Calculated properties

## ordered PdTe₁.₂₅S₀.₇₅ (P3m1), point defect V_{Pd} (q = 0) (site 4 of 4), 36-atom cell, μ_i = μ_i(pure element)
HSE06 hybrid DFT results
remark: doubtful: it includes the strain energy of another functional's geometry
formation energy: 0.97 eV